| Compound | Space group | System | Method | Near-Fermi-level density of states (DOS, window half-width ≈ 0.2 eV) [states/eV per atom] |
|---|---|---|---|---|
| MoHf4N4 | I4/m | lattice parameters set to Hf4ZrN4 values | r2SCAN+SOC | 0.262 |